First-principles data

HSE predicts that Ti on Ga's site near the interface of amorphous HfO2 on amorphous InGa3Zn2O8 (0.5 Å into the amorphous InGa3Zn2O8 from interface 2, at a site bonded to 4 O) (remark: one site in one model) has a total spin magnetization in charge state +1 of 0.00 μ_B, a shortest bond length of the Ti atom, to O, charge state +1 of 1.765 Å and an intrinsic atomic orbital (IAO) partial charge of Ti in charge state +1 of 1.53 e.
HSE predicts that Ge dangling bond with three Ge back-bonds in the presence of added NH2, near the GeO2/Ge(001) interface (1.4 Å deep in Ge, measured from interface 2) (remark: one site in one model; the passivant also bonds to other atoms; its depth differs with its charge) has a total spin magnetization in charge state 0 of 0.00 μ_B.
HSE predicts that V_O + N near the interface of amorphous Al2O3 on beta-Ga2O3(-201) (within non-crystalline Al2O3, 0.7 Å from interface no. 2) (remark: one site in one model) has a total spin magnetization in charge state 0 of 1 μ_B, a shortest bond length of the N atom, to Al, charge state 0 of 1.968 Å, an intrinsic atomic orbital (IAO) partial charge of N in charge state 0 of -0.73 e and a highest Hirshfeld atomic spin density, on N, q = 0 of 0.61 μ_B.
HSE predicts that In on Si's site near the interface of amorphous SiO2 on amorphous InGaZnO4 (0.2 Å into the amorphous SiO2 from interface 1, at a site bonded to 4 O) (remark: one site in one model; a charge may be bound only by the small cell) has a total spin magnetization in charge state +1 of 0.00 μ_B, a shortest bond length of the In atom, to O, charge state +1 of 1.981 Å and an intrinsic atomic orbital (IAO) partial charge of In in charge state +1 of 1.25 e.
HSE gives an O vacancy with added NH near the interface of amorphous Al2O3 on amorphous SiO2 (0.6 Å into the amorphous Al2O3 from interface 1) (remark: one site in one model) a total spin magnetization in charge state +2 of 0.00 μ_B.
HSE predicts that a vacant oxygen site near the boundary between (11-20)-oriented ZnO and its amorphous Al2O3 overlayer (within a-Al2O3, 1.7 Å beyond interface 1, first shell of 3 Al) (remark: one site in one model) has a total spin magnetization in charge state +1 of 1 μ_B, a d(Al–Al), shortest across the vacancy in the +1 charge state of 3.29 Å and a highest Hirshfeld atomic spin density, on Al, q = +1 of 0.38 μ_B.
HSE predicts that interstitial H at the interface between SiO2 and Si0.75Ge0.25(110) strained to the Si lattice (9.4 Å inside Si0.75Ge0.25 from interface 2, neighbours 1 Ge + 1 Si (charge +1) and 1 Si (charge -1)) (remark: one site in one model) has a total spin magnetization in charge state 0 of 1 μ_B, a shortest bond length of the H atom, to Si, charge state 0 of 1.574 Å, an intrinsic atomic orbital (IAO) partial charge of H in charge state 0 of -0.09 e and a highest Hirshfeld atomic spin density, on Ge, q = 0 of 0.24 μ_B.
HSE06+D3(BJ) predicts that V_O+H near the a-Al2O3/SnO(001) interface (located in SnO, interface 1 at a distance of 2.7 Å) (remark: one site in one model; its depth differs with its charge) has a total spin magnetization in charge state -1 of 0.00 μ_B, a shortest bond length of the H atom, to Sn, charge state -1 of 1.857 Å and an intrinsic atomic orbital (IAO) partial charge of H in charge state -1 of -0.22 e.
HSE predicts that an N vacancy near the interface of SiO2 on polar Al0.25Ga0.75N surfaces (3.2 Å into Al0.25Ga0.75N from interface 2, N-face Al0.25Ga0.75N (000-1) / SiO2, mixed 2 Al, 2 Ga coordination) (remark: one site in one model) has a total spin magnetization in charge state 0 of 1 μ_B, a shortest Al–Ga separation across the vacancy, charge state 0 of 2.89 Å and a highest Hirshfeld atomic spin density, on Ga, q = 0 of 0.21 μ_B.
HSE predicts that a Si dangling bond (backed by three Si, a centre of the Pb family) with N in place of the Si near the interface of Si2N2O on Si(001) (0.9 Å into the Si from interface 1) (remark: one site in one model) has a total spin magnetization in charge state -2 of 0.00 μ_B, a shortest bond length of the N atom, to Si, charge state -2 of 1.661 Å and an intrinsic atomic orbital (IAO) partial charge of N in charge state -2 of -1.11 e.
HSE gives copper on the indium site near the interface of a-HfO2 on a-In3GaZn2O8 (within a-In3GaZn2O8, 0.6 Å beyond interface 2, first shell of 6 O) (remark: one site in one model) a total spin magnetization in charge state 0 of 0.00 μ_B, a shortest bond length of the Cu atom, to O, charge state 0 of 1.806 Å and an intrinsic atomic orbital (IAO) partial charge of Cu in charge state 0 of 1.40 e.
HSE predicts that an O vacancy with 2 N in place of 2 O beside it near the interface of SiO2 on the polar faces of GaN (interface 1, GaN (0001) (Ga face)/amorphous SiO2, d = 0.7 Å into the SiO2) (remark: one site in one model; the defect moves or rebonds away from this site) has a total spin magnetization in charge state -2 of 0.00 μ_B.